Simulation summary

Calculations on an O atom (bonded to 1 In, 1 Ga and 1 Zn; to 1 In, 1 Ga and 2 Zn without the defect; 2.39 Å from the defect) at an O vacancy holding one H (charge +1; as H on metal; the missing O was bonded to 2 In and 2 Zn; nearest metals Zn at 1.9 Å, Zn at 2.0 Å, In at 2.2 Å, In at 2.4 Å and Ga at 3.3 Å) in amorphous InGaZnO_x (In/Ga/Zn molar ratio 5/1/3) with r2SCAN (remark: such values missed their lab check; a learned potential made the glass; the sign means little, as η is near 1) yield a ¹⁷O NMR quadrupolar coupling parameter C_Q of -3.83 MHz and a quadrupolar asymmetry parameter ηQ of 0.90. Calculations on SiF3N(CH3)2(ads) → N(CH3)2(ads) + SiF3(ads) on NiSi(010) (Ni–Si termination, axis order b < a < c) with harmonic transition-state theory on optB88-vdW//rev-vdW-DF2 (remark: the same calculation in rev-vdW-DF2 missed its lab check on barriers) yield a log10 of the forward rate coefficient in s⁻¹ at 200 °C of 9.4, a log10 of the forward rate coefficient in s⁻¹ at 300 °C of 9.9, a log10 of the forward rate coefficient in s⁻¹ at 400 °C of 10.2, a log₁₀(k_−1/s⁻¹), reverse step, per site with θ = 1 for each reacting adsorbate, T = 300 °C of 3.4 and a base-10 logarithm of the reactive sticking coefficient at 300 °C of -2.9. Calculations on the tin-zinc pair (Sn_Ga–Zn_Ga) in IGZO (InGaZnO4) [P2/m, monoclinic] (Ga and Zn ordered in rows, charge +1, spin 1/2, about C1 symmetry, nucleus: O with 1 Zn at 1.97 Å and 3 In at 2.17 to 2.19 Å, 2.87 Å from the atom with the most spin) with DD-PBE0 on HSE06 geometries yield a Fermi contact hyperfine coupling a_iso of ¹⁷O of -5.10 MHz, an electron–nuclear dipolar coupling constant T for ¹⁷O (A∥ = A_iso + 2T) of -7.59 MHz, a ¹⁷O quadrupole coupling constant of -0.58 MHz and a net unpaired spin inside the atomic Voronoi polyhedron of 0.041 electrons. Calculations on an In atom (bonded to 7 O; to 6 O without the defect; 4.00 Å from the defect) at interstitial H (charge -1; as H on metal; nearest metals Ga at 1.9 Å, In at 1.9 Å, Ga at 3.0 Å, Ga at 3.2 Å and Ga at 3.3 Å) in amorphous InGaZnO_x (In/Ga/Zn molar ratio 2/3/1) with LAK on r2SCAN geometries (remark: such values missed their lab check, which had only other elements; a learned potential made the glass; usually not the lowest form at this charge) yield a ¹¹⁵In C_Q of -146 MHz.